Calculated properties

Within PBE, the neutral point defect Cs(K) (next to 2 Br and 4 I) in RbK2CsI2Br2 (space group I-4m2, No. 119) (32-atom cell, from the pure elements) is found to have a defect formation energy of -0.07 eV.
Within PBEsol, the scandium indium yttrium nitride ScIn5Y2N8 (space group Pm, No. 6) (remark: doubtful) is found to have a hole mass (harmonic mean over directions) of 0.579 m_e.